Simulation summary

- VB3 in R-3m: PBEsol volume 8 Å³ per atom
- Al8Ru in I4/mmm: r²SCAN+SOC volume 15 Å³ per atom